First-principles data

[rVV10] trigonal GST-147: E_form = -0.12 eV per atom; vs lab value: formation enthalpy -135.32 kJ/mol, or -0.11687 eV/atom (layered tetradymite-like, 298 K, silver-saturated, extrapolated from 455-505 K, EMF of galvanic cells)
[revTPSS] ordered Ag₃CrO₄Br₀.₅Cl₀.₅ (P4mm) (remark: doubtful: it includes the strain energy of another functional's geometry): E_form = -0.74 eV per atom
[r²SCAN] Y4InN5 (R-3m): E_form = -1.57 eV per atom
[r²SCAN] IrNiSi₄ (P4/mmm): E_form = -0.47 eV per atom